Crystal & System & Method & Remark & Result \\
\hline
CH3CH* → CH2CH* + H* on Ru(0001) & - & RPBE//rev-vdW-DF2 & not checked against measurements & reaction energy (each species adsorbed separately) -0.11 eV \\
bare monoclinic HfO2(001) & ordered monolayer of the thiol C10H5F17S (R-SH → RS* + H*, R = 1H,1H,2H,2H-perfluorodecyl, H* on a surface anion), 1.9 molecules per nm², 1 per cell & BEEF-vdW on rev-vdW-DF2 geometries & not checked against measurements & reaction energy per molecule (from the uncoated surface and the gas, negative if favourable) -2.03 eV \\